Calculated properties

DFT (PBEsol) gives neutral S_P in NiPS (#29) (24-atom cell) a density of states within about 0.4 eV of the Fermi energy of 0.571 states/eV per atom. DFT (PBEsol) predicts that Ni_Cu (next to 8 Au and 4 Zn) in Au4Cu3Zn (#12) (1 in 12) has a density of states within about 0.4 eV of the Fermi energy of 0.346 states/eV per atom.